First-principles data

Compound & Symmetry & System & expt. & Method & Remark & Result \\
\hline
D03 Mn$_3$Si & - & - & ordered moment = 1.7 μB (DO3, for Mn, B site, neutron diffraction) & PBEsol & doubtful & density of states within about 0.4 eV of the Fermi level 0.859 states/eV per atom; spin polarisation near the Fermi level 69.32 %; largest spin moment on one atom 2.239 μB \\
PtSe$_4$Sn & C2/m & freestanding sheet, 1 layer & - & vdW-DF & - & electron affinity 4.97 eV \\
AuCu & - & (110) film, about 10 Å thick, with Ni for the outermost Au & - & PBE & doubtful & density of states within about 0.2 eV of the Fermi level 0.476 states/eV per atom \\
BaNaP & P$\bar{6}$2m & (10$\bar{1}$0) surface, 6.8 Å film & - & PW91 & - & surface energy 0.68 J/m² \\
HfGeO4 & Cmmm & (010) surface, 13.4 Å film & - & PBE & - & mean distance to the nearest neighbour 1.944 Å; distance between the film's outermost nuclei 12.81 Å; shortest distance between two atoms 1.859 Å \\
FeTi & - & film, in (110) orientation,, about 8 Å thick, with Ru for the outermost Fe & - & r2SCAN & - & density of states within about 0.2 eV of the Fermi level 0.654 states/eV per atom \\
CoNiPd & P3m1 & (11$\bar{2}$0) surface, 3.9 Å film & - & r2SCAN & doubtful: it includes the strain energy of another functional's geometry & surface energy 1.97 J/m² \\
Co$_2$NiSi$_3$V$_3$ & P3m1 & point defect Mn$_{\mathrm{Ni}}$, 1 in 4 & - & PBE & - & density of states within about 0.4 eV of the Fermi level 0.492 states/eV per atom; spin polarisation near the Fermi level 4.68 %; net spin moment of the cell 0.736 μB; largest spin moment on one atom 0.264 μB \\
CuS$_4$Ti$_2$ & I4$_1$/amd & point defect Ga$_{\mathrm{Cu}}$, 1 in 4 & - & PBE & doubtful: it includes the strain energy of another functional's geometry & substitution energy 0.09 eV \\
GaNbS$_2$Se$_2$ & Pm & point defect V$_{\mathrm{S}}^{0}$ (2-fold site), 24-atom cell, from the pure elements & - & r²SCAN+D3(BJ) & - & formation energy 1.29 eV \\
AlIn$_2$N$_4$Sc & Cmmm & point defect N$_{\mathrm{i}}^{0}$, 32-atom cell & - & r2SCAN & doubtful: the moment doesn't fit the electron count, so bands are partly filled on this k-mesh & net spin moment of the cell 0.502 μB; largest spin moment on one atom 0.133 μB \\
WMo3SeTe7 & Pm & - & - & vdW-DF-cx & - & density of states within about 0.4 eV of the Fermi level 0.348 states/eV per atom \\